compound  space group  case  functional  remark  result
the reaction Ni(cyclo[CCHCHCHCH])(CH2CHCH2)* → Ni(CH2CHCH2)* + cyclo[CCHCHCHCH]* on Ni/Si-terminated NiSi(010) (axes b < a < c)  -  -  optB88-vdW//rev-vdW-DF2  the same calculation in rev-vdW-DF2 missed its lab check; an adsorbate's ring lies on the surface, and has nearly left its metal  forward activation barrier from the adsorbed reactant 0.32 eV
WCl5 adsorbed on Si-terminated tetragonal WSi2(112) precovered with 4.8 CH3 per nm²  -  simulation cell of 1.24 nm² in the surface plane  optB88-vdW//rev-vdW-DF2  the same calculation in rev-vdW-DF2 missed its lab check on clean surfaces; an adsorbed state may be short-lived  E_ads (negative if bound) -0.83 eV
the reaction 2 MoI4(g) + (CH3)2NNH2(g) → Mo2N(s) + CH3NCH2(g) + 3/2 H2(g) + 4 I2(g)  -  -  RPBE//rev-vdW-DF2  this method missed its lab check, putting depositions too far uphill  ΔE_rxn (electronic) 2.33 eV; reaction free energy at 200 °C with each gas at 1 bar -0.03 eV; reaction free energy at 300 °C with each gas at 1 bar -0.42 eV; reaction free energy at 400 °C with each gas at 1 bar -0.82 eV
rhombohedral Bi2Te3  R-3m  Cd on Bi's site, in the growth that favours it most, with chemical potentials relative to the elements of -1.03 eV for Cd and -0.67 eV for Bi  r²SCAN+rVV10 with HSE06 band edges + a hydrogenic model with r²SCAN's band mass  not checked against measurements  ΔE_f(q = 0) with the Fermi energy at the VBM 0.69 eV
TiN  Fm-3m  (243) surface, unreconstructed, vicinal to N-ended (111), lowest-energy edge termination in PBEsol at midway chemical potentials, whose least coordinated atom is N with 3 neighbours, with 1 fewer N atom per period than the crystal and its terraces would have  GGA-PBEsol  not checked against measurements  γ_surf (chemical potentials midway between the pure elements' limits) 3.13 J/m2
a free-standing (-111) film of 6 cation layers cut from monoclinic (P21/c) ZrO2  -  with 2 H2O taken up on each face, doped with 2 Gd for Zr and 1 O vacancy per 44 Å² cell, dopants in the outermost cation layer  r²SCAN+rVV10  not checked against measurements  mean CN_eff(Gd) 6.0; average bond length d_avg at the Gd site 2.293 Å; average Bader charge on the gadolinium atoms 2.12 e; distance between the two closest Gd atoms 3.63 Å; minimum distance between Gd and the oxygen vacancy 3.80 Å; average bond vector change in regions remote from the dopants 0.01 Å
bare RuAl(110)  -  ordered monolayer of the thiol C4H10S (R-SH → RS* + ½ H2, R = butyl), 5.32 molecules per nm², 2 per cell  optB88-vdW on rev-vdW-DF2 geometries  not checked against measurements; r2SCAN+rVV10's magnetism here may be an artefact  reaction energy per molecule relative to the uncoated surface and gas-phase molecules (negative = favorable) -2.32 eV
GaN  -  Rh_i defect, charge +3, atom: Rh with 6 N at 2.15 to 2.21 Å and 6 Ga at 2.32 to 2.76 Å, part of the defect  HSE06 ΔSCF on r²SCAN geometries  such values missed their lab check, which had only other elements  Rh 3d XPS chemical shift vs. interstitial Rh (q = -1) 5.99 eV
the aqueous cleavage of the Si-Ge bond of Si(SiH3)2(OH)-GeH3 (a cluster model of SiGe) by F⁻  -  3 further explicit waters, etchant at 1 mol/L, associative path  LC-ωPBE-D3(BJ)/SMD//B3LYP-D4  this method missed its lab check; the change with temperature is unreliable; a lower path may exist; ωB97M-V's barriers for Ge and SiGe are far above those from measured etch rates  log10 of the Eyring rate constant per bond (s⁻¹) at 80 °C and 1 M etchant 1.5
SiO2 on Si3N4  -  Si atom (bonded to 1 O at 1.65 Å, 2 N at 1.72 to 1.73 Å and 1 Si at 2.30 Å; 1.4 Å from the defect's centre; 1.2 Å into the amorphous Si3N4 from the interface) at an O vacancy (charge 0; 0.2 Å into the amorphous SiO2 from the interface) in a stack  r²SCAN ΔSCF on HSE06 geometries  atoms' shifts narrowly missed their lab check; one small model of the interface; the frozen core made Si's shifts 12% too large in test molecules  E_B − ⟨E_B⟩ for Si 2p (average taken inside the amorphous Si3N4 without the defect) -0.37 eV
BP (space group F-43m) doped with 6.7×10²⁰ cm⁻³ Si occupying 1.56% of the B sublattice  -  periodic dopants in the neutral charge state, lattice vectors of the r2SCAN-relaxed undoped host, spin-orbit effects omitted  TASK on r²SCAN geometries  not checked against measurements  ratio of free-electron concentration to dopant concentration 1
monoclinic (P21/c) Hf0.5Zr0.5O2 with Be on 3.12% of the cation sites and compensating vacancies on 1.56% of the O sites  -  clamped to the polar phase's (111) plane at +2% biaxial strain, in its own lowest orientation, one quasi-random Zr16Hf15BeO63 cell  DFT-LDA  not checked against measurements  energy relative to the polar orthorhombic Pca2_1 film -28.0 meV per formula unit
corundum (Al2O3)  -  V_O-Y_Al, charge +1, spin 1/2, about C1 symmetry, nucleus: O with 4 Al at 1.91 to 1.98 Å, 4.24 Å from the atom with the most spin  PBEsol on HSE06 geometries  -  Fermi contact hyperfine coupling a_iso of ¹⁷O -24.2 MHz; ¹⁷O anisotropic hfi parameter (A∥ − a)/2 -4.12 MHz; ¹⁷O quadrupolar coupling constant C_Q 2.74 MHz; local spin population from Voronoi analysis 0.033 electrons
hydroxyl-covered anatase TiO2(001) with a terminal OH density of 4.7 × 10¹⁴ cm⁻²  -  C atom (bonded to H, O and C, and to O of the surface) of intact adsorbed butanal, at a coverage of 0.78/nm²  r²SCAN on r²SCAN+rVV10 geometries  the real surface's full reconstruction is left out; at best metastable, as a reacted form is lower; a bond of the surface opens  net Bader charge of the carbon atom in the ground state 0.99 e; Bader charge on C in the core-hole state, including the charge of the hole -0.03 e; ΔN_Bader of the adsorbate (core-hole state minus ground state, overestimates charge transfer) 0.63
non-crystalline In–Ga–Zn oxide with [In]:[Ga]:[Zn] = 5:1:3  -  O atom (bonded to 4 In at 2.06 to 2.36 Å), defect-free, melt-quenched sample 6  LAK on r²SCAN geometries  such values missed their lab check; a learned potential made the glass  ¹⁷O quadrupole coupling C_Q (eQV_zz/h) 1.46 MHz
adsorbate-free Pd(111)  -  surface Pd atom (bonded to 9 Pd, and to C of the adsorbate; 0.2 Å above the adsorbate-free surface's top heavy atom; one of 2 alike) beside reacted GaEt3 (split into C2H5Ga (on Pd) and 2 × C2H5 (on Pd)), at a coverage of 0.95/nm²  r²SCAN+rVV10  other products may be lower  shortest Pd-Pd bond distance 2.74 Å; longest Pd-Pd bond distance 2.90 Å; substrate–adsorbate bond distance d(Pd–C) 2.05 Å
monoclinic HfO2  -  V_Hf-W_Hf, total magnetic moment 2 μB for q = +2 and 1 μB for q = +1  DD-r²SCAN  the same atoms are lower as another defect; the pair isn't bound at some charges  (+2/+1) defect level above the top of the valence band 1.42 eV; (+2/+1) defect level below the bottom of the conduction band 5.16 eV
clean monoclinic ZrO2(-111) surface  -  surface Zr atom (bonded to 6 O, and to N of the adsorbate; 0.8 Å below the adsorbate-free surface's top heavy atom; one of 2 alike) beside intact adsorbed SiH2(NHtBu)2, at a coverage of 0.75/nm²  PBEsol ΔSCF on r²SCAN+rVV10 geometries  its lab check passed, but had no case like this; less sure for a transition metal in a compound  Zr 3d5/2 relative binding energy (substrate line set to zero) -0.08 eV
β-Si3N4  -  Ti_Si-Mg_Si, charge -1, spin 1/2, about C1 symmetry, nucleus: Si with 4 N at 1.73 to 1.74 Å, 3.33 Å from the atom with the most spin  HSE06 hybrid DFT  the isotropic part lacks core polarization  isotropic HFCC of ²⁹Si 3.42 MHz; anisotropic part b of the silicon-29 hyperfine interaction (where A∥ = a + 2b) -0.58 MHz
am-Ga2O3  -  O atom (bonded to 3 Ga; 2.46 Å from the defect) at an O vacancy with one H 2.9 Å away (charge -1; as H on metal; the missing O was bonded to 3 Ga; the metals nearest to the vacant site are Ga at 1.3 Å, Ga at 1.6 Å, Ga at 2.6 Å, Ga at 3.5 Å and Ga at 3.5 Å)  r2SCAN meta-GGA  not checked against measurements; a learned potential made the glass; metals trap two of the electrons; without the cell's charged background, about 0.2 eV higher per unit of positive charge; with the core hole its sign may differ  initial-state oxygen 1s core-electron binding energy minus its mean value in the film without defects -0.67 eV; defect-induced initial-state shift in the O 1s binding energy of the same atom -0.02 eV
am-InGaZnO4  -  O atom (bonded to 2 In, 1 Ga and 1 Zn; 3.19 Å from the defect) at an O vacancy with one H 3.5 Å away (charge -1; as H on metal; the missing O was bonded to 3 In and 1 Zn; the metals nearest to the vacant site are Zn at 1.5 Å, Zn at 1.7 Å, Zn at 1.8 Å, Zn at 2.4 Å and Zn at 3.2 Å)  r2SCAN meta-GGA  not checked against measurements; a learned potential made the glass; metals trap two of the electrons, and in HSE06 such forms are almost never as stable as charge +1; includes a lasting rearrangement of the glass; without the cell's charged background, about 0.2 eV higher per unit of positive charge; with the core hole its sign may differ  initial-state oxygen 1s core-electron binding energy minus its mean value in the film without defects 0.18 eV; defect-induced initial-state shift in the O 1s binding energy of the same atom -0.06 eV
InP(110) (clean surface)  -  C atom (in C2H6Al; bonded to 3 H and Al; C-Al 1.98 Å) of the adsorbed product of the step AlMe3 → AlMe2* + Me*, at a coverage of 0.68/nm²  HSE06 ΔSCF on r²SCAN+rVV10 geometries  its lab check passed, but had no case like this; the product may have lower forms  C 1s BE (vs. E_vac of the adsorbate-free surface, one-point calibration to experiment) 288.54 eV
α-cristobalite SiO2(101) slab terminated by 4.9 single Si–OH groups per nm² of surface  -  etch step (*CH2)Si(CH3)3 + HF(g) → *CH3 + SiF(CH3)3(g) (HF breaking the last Si-C back bond), periodic slab with a lateral area of 1.63 nm²  HSE06-D3(BJ)//r²SCAN+rVV10 with a ωB97M-V cluster correction  r2SCAN+rVV10 missed its lab check on barriers  E_a (from the adsorbed state) 1.48 eV; relative TS energy (separated reactants = 0) 0.86 eV; reverse barrier from the adsorbed products 2.70 eV
Ti3SiC2  P63/mmc  one H atom captured by the Si monovacancy, nearest neighbors of H: 3 Ti  r²SCAN+rVV10 on rescaled r²SCAN geometries  not checked against measurements  vacancy trapping energy of interstitial hydrogen neglecting zero-point energy (positive when trapping is favorable) 1.25 eV; vacancy trap binding energy for the hydrogen interstitial (attraction positive, r2SCAN ZPVE included) 1.17 eV